DFT results

Formula	Space group	Method	Result
trigonal W₃V₄Nb₂	P3̄m1	DFT-r2SCAN	electrons per atom (filled shells, Nb 4d) 4.4; band centre from the Fermi level (filled shells, Nb 4d) -2.00 eV; electrons per atom (filled shells, V 3d) 3.9; band centre from the Fermi level (filled shells, V 3d) -1.41 eV; electrons per atom (filled shells, W 5d) 5.0; band centre from the Fermi level (filled shells, W 5d) -2.19 eV
rhombohedral Ti₃CoSe₆	R3̄	DFT-r2SCAN	electrons per atom (filled shells, Co 3d) 7.7; band centre from the Fermi level (filled shells, Co 3d) -2.11 eV; electrons per atom (filled shells, Ti 3d) 2.8; band centre from the Fermi level (filled shells, Ti 3d) -3.05 eV; electrons per atom (filled shells, Se 4p) 4.6; band centre from the Fermi level (filled shells, Se 4p) -3.71 eV